Computed values

PBE0-D3(BJ)//ωB97X-D3(BJ) gives the vapor-phase protonolysis of Ta(N(CH3)2)5 with N2H4, yielding Ta(N(CH3)2)4(NH2NH) + HN(CH3)2 (remark: the same calculation in ωB97M-V missed its lab check on activation energies) a H(TS) − H(separated reactants) at 298 K on the singlet (S = 0) surface of 18.0 kJ mol⁻¹.
PBE0-D3(BJ)//ωB97X-D3(BJ) gives the gas-phase protolysis TaH3Cp2 + HI → TaH2Cp2I + H2 (remark: the same calculation in ωB97M-V missed its lab check on activation energies) a H(TS) − H(separated reactants) at 298 K on the singlet (S = 0) surface of 40.7 kJ mol⁻¹.
r2SCAN-D4//ωB97X-D3(BJ) predicts that the gas-phase oxidative addition Mo(EtCp)2 + HCl → MoH(EtCp)2Cl (remark: the same calculation in ωB97M-V missed its lab check on activation energies) has an activation enthalpy at 298 K relative to the separated reactants on the triplet surface of -24.7 kJ mol⁻¹.
r2SCAN-D4//ωB97X-D3(BJ) predicts that the homogeneous gas reaction Hf(CH3O)4 + NH2 → Hf(CH3O)3(HCHO) + NH3 (abstraction route) (remark: the same calculation in ωB97M-V missed its lab check on activation energies) has an enthalpy barrier at 298 K with respect to the free reactants on the doublet potential energy surface of -45.0 kJ mol⁻¹.
PBE0-D3(BJ)//ωB97X-D3(BJ) gives the reaction of IrCl3 with HCOOH to form Ir(HCOO)Cl2 and HCl in the gas phase (remark: the same calculation in ωB97M-V missed its lab check on activation energies; strong spin-orbit coupling is left out) an activation enthalpy at 298 K relative to the separated reactants on the triplet surface of -7.4 kJ mol⁻¹.
r2SCAN-D4//ωB97X-D3(BJ) gives the gas-phase insertion Si(CH3)4 + SiHCl → CH3SiHClSi(CH3)2CH3 (remark: the same calculation in ωB97M-V missed its lab check on activation energies) a H(TS) − H(separated reactants) at 298 K on the singlet (S = 0) surface of 42.8 kJ mol⁻¹.
r2SCAN-D4//ωB97X-D3(BJ) gives SiHCl3 + BBr3 → SiHBrCl2 + BBr2Cl (gas-phase ligand exchange) (remark: not checked against measurements) a H(TS) − H(separated reactants) at 298 K on the singlet (S = 0) surface of 118.9 kJ mol⁻¹.
ωB97M-V//ωB97X-D3(BJ) predicts that the gas-phase abstraction W((CH3)3CN)2(N(CH3)2)2 + CH3 → W(CH3C(CH2)(CH3)N)((CH3)3CN)(N(CH3)2)2 + CH4 (remark: this method missed its lab check on activation energies) has an enthalpy barrier at 298 K with respect to the free reactants on the doublet potential energy surface of 47.6 kJ mol⁻¹.
ωB97M-V//ωB97X-D3(BJ) predicts that the reaction of Al(CH3)F2 with HF to form AlF3 and CH4 in the gas phase (remark: this method missed its lab check on activation energies) has a H(TS) − H(separated reactants) at 298 K on the singlet (S = 0) surface of -23.0 kJ mol⁻¹.
PW6B95-D3(BJ)//ωB97X-D3(BJ) gives the gas-phase reaction MoCp2 + Si(OH)(CH3)(OSiH3)2 → MoH(OSi(CH3)(OSiH3)2)Cp2 (second reactant: a molecular model of a silanol beside a methyl; surface modeled: a low-k organosilicate) (remark: not checked against measurements) a H(TS) − H(separated reactants) at 298 K on the singlet (S = 0) surface of 5.8 kJ mol⁻¹.
PW6B95-D3(BJ)//ωB97X-D3(BJ) gives the gas-phase ligand exchange MoO2F2 + SiH(CH3)3 → MoH(O)2F + SiF(CH3)3 (remark: not checked against measurements) a H(TS) − H(separated reactants) at 298 K on the singlet (S = 0) surface of 37.7 kJ mol⁻¹.
ωB97M-V//ωB97X-D3(BJ) predicts that the gas-phase reaction Hf(MeCp)2(CH3)2 + SiF(OH)(OSiH3)2 → Hf(OSiF(OSiH3)2)(MeCp)(CH3)2 + MeCpH (second reactant: a molecular model of a silanol beside a fluoride; surface modeled: silica; MeCpH: 1-methylcyclopentadiene) (remark: not checked against measurements; part of the path wasn't followed, so the barrier may be higher) has a H(TS) − H(separated reactants) at 298 K on the singlet (S = 0) surface of 48.4 kJ mol⁻¹.
r2SCAN-D4//ωB97X-D3(BJ) gives the gas-phase protolysis Pt(CH3)2(CO)2 + HI → Pt(CH3)I(CO)2 + CH4 (remark: the same calculation in ωB97M-V missed its lab check on activation energies) a H(TS) − H(separated reactants) at 298 K on the singlet (S = 0) surface of 43.6 kJ mol⁻¹.
PBE0-D3(BJ)//ωB97X-D3(BJ) gives the vapor-phase protonolysis of Zr(N(CH3)2)4 with CH3OH, yielding Zr(N(CH3)2)3(CH3O) + HN(CH3)2 (remark: the same calculation in ωB97M-V missed its lab check on activation energies) a H(TS) − H(separated reactants) at 298 K on the singlet (S = 0) surface of -41.0 kJ mol⁻¹.
CCSD(T)//ωB97X-D3(BJ) gives the gas-phase reaction WO2Cl2 + CH3CH(CH3)OH → WO2(CH3CH(CH3)O)Cl + HCl (remark: the same calculation in ωB97M-V missed its lab check on activation energies; its basis overbinds saddles with such heavy atoms, so the barrier is probably too low) a H(TS) − H(separated reactants) at 298 K on the singlet (S = 0) surface of 5.2 kJ mol⁻¹.
ωB97M-V//ωB97X-D3(BJ) gives the gas-phase silylation MoO2(acac)2 + SiH2Cl2 → MoO2(SiHCl2)(acac) + Hacac (Hacac: acetylacetone (enol), acac: acetylacetonate) (remark: not checked against measurements) a H(TS) − H(separated reactants) at 298 K on the singlet (S = 0) surface of 191.8 kJ mol⁻¹.
PW6B95-D3(BJ)//ωB97X-D3(BJ) predicts that the vapor-phase protonolysis of Mo(N(CH3)2)4 with N2H4, yielding Mo(N(CH3)2)3(NH2NH) + HN(CH3)2 (remark: the same calculation in ωB97M-V missed its lab check on activation energies) has a H(TS) − H(separated reactants) at 298 K on the singlet (S = 0) surface of 44.3 kJ mol⁻¹.
PBE0-D3(BJ)//ωB97X-D3(BJ) predicts that the reaction of GaH2(CH3) with H2 to form GaH3 and CH4 in the gas phase (remark: the same calculation in ωB97M-V missed its lab check on activation energies) has a H(TS) − H(separated reactants) at 298 K on the singlet (S = 0) surface of 114.7 kJ mol⁻¹.
PW6B95-D3(BJ)//ωB97X-D3(BJ) predicts that the reaction of MoClF3 with HF to form MoF4 and HCl in the gas phase (remark: the same calculation in ωB97M-V missed its lab check on activation energies) has an activation enthalpy at 298 K relative to the separated reactants on the triplet surface of 38.0 kJ mol⁻¹.
r2SCAN-D4//ωB97X-D3(BJ) predicts that the gas-phase silylation Cu(iPr-amd) + SiHCl3 → Cu(SiCl3) + HiPr-amd (HiPr-amd: N,N'-diisopropylacetamidine, iPr-amd: N,N'-diisopropylacetamidinate) (remark: not checked against measurements; the saddle lies below the separated products) has a H(TS) − H(separated reactants) at 298 K on the singlet (S = 0) surface of -71.3 kJ mol⁻¹.
r2SCAN-D4//ωB97X-D3(BJ) gives the gas-phase protolysis TaCp(CO)4 + HCOOH → Ta(HCOO)(CO)4 + CpH (remark: the same calculation in ωB97M-V missed its lab check on activation energies) a H(TS) − H(separated reactants) at 298 K on the singlet (S = 0) surface of 113.2 kJ mol⁻¹.
ωB97M-V//ωB97X-D3(BJ) gives BH2Br + SiH4 → BH3 + SiH3Br (gas-phase ligand exchange) (remark: not checked against measurements) a H(TS) − H(separated reactants) at 298 K on the singlet (S = 0) surface of 46.8 kJ mol⁻¹.
PW6B95-D3(BJ)//ωB97X-D3(BJ) predicts that the reaction of SiF3CH3 with HF to form SiF4 and CH4 in the gas phase (remark: the same calculation in ωB97M-V missed its lab check on activation energies) has a H(TS) − H(separated reactants) at 298 K on the singlet (S = 0) surface of 141.2 kJ mol⁻¹.
r2SCAN-D4//ωB97X-D3(BJ) predicts that the protonolysis reaction RhCl3 + CH3C(O)OH → Rh(CH3C(O)O)Cl2 + HCl in the gas phase (remark: the same calculation in ωB97M-V missed its lab check on activation energies; a ground state's spin is unsure) has a H(TS) − H(separated reactants) at 298 K on the singlet (S = 0) surface of -49.3 kJ mol⁻¹.